Simulation summary

At the Meep, on r²SCAN+U with the gap of HSE06 level, Tb₃CuO₆ (P1̄) (gap: HSE06, wavelength: 207, period: 100, width: 30, height: 150) shows a wire grid polarizer contrast ratio at 207 nm of 12.2 dB and a 207 nm transmittance as a wire-grid polarizer of 48 %.